DFT results

Formula, Space group, System, Theory, Remark, Result, experiment
trigonal La2CuAl3, P3m1, -, SG4, -, density of states N(E) averaged over approximately EF ± 0.2 eV 0.719 states/eV per atom, -
tetragonal Rb2SrSnS4, I-42m, -, GW (G0W0 from LDA), -, calculated smallest direct gap 3.840 eV, -
hexagonal Ti, P6/mmm, "+2.4% strain along [1-100], no Poisson relaxation", GFN1-xTB (tight binding), without LO-TO splitting, highest optical phonon frequency at Γ 268 cm-1, -
half-Heusler TiCoAs, F-43m, -, r2SCAN meta-GGA, doubtful, harmonic average of the effective mass of holes over crystal directions 0.665 m0, -
c-BN, -, -, PBEsol on HSE06 bands + SOC, -, isotropically averaged electron mobility μe at 300 K 1260 cm2/V·s; one-third of the trace of the hole mobility tensor at 300 K 374.7 cm2/V·s, "electron mobility 200 cm²/(V s) (zincblende, n-type, highest achieved, donor density 6e16 cm-3), hole mobility 500 cm²/(V s) (cubic, 5e+18 carriers per cm³, Hall mobility, p-type)"
tetragonal RbMg4Bi3, P4/mmm, -, PET-OMat-S (machine-learned potential), -, lowest optical phonon frequency at Γ (imaginary shown as negative) 37.83 cm-1; average lattice thermal conductivity at 300 K 0.754 W/(m·K); lattice thermal conductivity perpendicular to the c axis at 300 K 1.010 W/(m·K); lattice contribution to the c-axis thermal conductivity at 300 K 0.242 W/(m·K); direction-averaged lattice contribution to the thermal conductivity at 300 K with every element isotopically pure 0.770 W/(m·K), -
orthorhombic ordered BaSn0.5Ge0.5, Amm2, "under biaxial strain of +2.25% in the (001) plane, other dimensions fixed", MACE-MPA-0 (machine-learned potential), -, strain energy Es 8.953 meV/atom; half-trace of the in-plane stress tensor (compression negative) 1.645 GPa, -
orthorhombic Mn2FeNi, Pmm2, at 4 GPa, HSE06 hybrid DFT, without LO-TO splitting, highest optical phonon frequency at Γ 339 cm-1, -